Task: estimate the HSE06 result for monoclinic (P21/c) ZrO2 where Al and Si occupy 12.5% and 6.25% of the cation sites and compensating vacancies occupy 3.12% of the O sites (fully relaxed, single Zr26Al4Si2O62 SQS) (remark: not checked against measurements; the monoclinic phase is strongly distorted).
Answer: calculated band gap (counting any defect levels) 5.5 eV